Computed values

PBEsol gives a film, in (111) orientation, of TiPt3 (about 9 Å thick) a unit-cell parameter a of 5.513 Å, an average nearest-neighbor distance of 2.626 Å and a thickness d from the bottommost to the topmost atom of 6.752 Å.
PBE+D3(BJ) predicts that WMoS4 [P-3m1, No. 164] has a unit-cell parameter a of 3.151 Å and a length of lattice vector c of 24.19 Å.
r²SCAN predicts that Hf3Zr2N5 [C2/m, No. 12] has a unit-cell parameter a of 5.562 Å, a lattice constant b of 3.217 Å and a length of lattice vector c of 13.30 Å.
PBE predicts that a two-dimensional structure of PtSeTe has a unit-cell parameter a of 3.913 Å and a thickness d from the bottommost to the topmost atom of 14.04 Å.